DFT results

1. Ag7Al [Pmmm]: LAK average volume per atom 18.8 A^3/atom
2. MgCd3Zn2S6 [P3m1]: PBEsol average volume per atom 22.5 A^3/atom
3. CdS [P3m1]: SG4 directionally averaged hole effective mass (harmonic mean) 0.298 m0; vs experimental value: CdS (wurtzite, zincblende): hole mass 0.8 m_e (300 K)
4. In2B3N4As [Imm2], +4.5% biaxial strain parallel to (001): LDA (remark: doubtful: the k-mesh, or the interpolation on it, may be too coarse) DOS within ~0.2 eV of E_F 0.243 states/eV per atom